Calculations on amorphous 86.4TiO₂·13.6La₂O₃ with DFT-r2SCAN (remark: a learned potential made the glass) yield a static dielectric constant of 26.091.
Calculations on a-Si₅₈H₄₂ (1.797 g/cm3) with DFT-r2SCAN (remark: a learned potential made the glass) yield a static dielectric constant of 9.342.
With DFT-r2SCAN, we obtain for amorphous 69ZnO·12.9In₂O₃·14SnO₂·4.1Ga₂O₃ (remark: a learned potential made the glass) a static dielectric constant of 13.425.
With DFT-r2SCAN, we obtain for a-Hf₀.₆₈Al₀.₂Zr₀.₁₂O₁.₂N₀.₄₆₇ (remark: a learned potential made the glass) a static dielectric constant of 21.249.